At the HSE level, a complex of a Mg dopant on a Si site and F in an interstitial position in 4H-SiC (4H polytype, charge +1, spin 1, on the quasi-cubic site of Si, about Cs symmetry) shows a sum of C atomic spin populations of 1.81 electrons, a sum of F atomic spin populations of 0.04 electrons, a sum of Mg atomic spin populations of 0.09 electrons and a sum of Si atomic spin populations of 0.06 electrons.
According to PBEsol on HSE06 geometries, a complex of an O substitutional and an O substitutional in diamond (C) (charge +1, spin 1/2, about Cs symmetry) has a sum of C atomic spin populations of 0.89 electrons and a sum of O atomic spin populations of 0.11 electrons.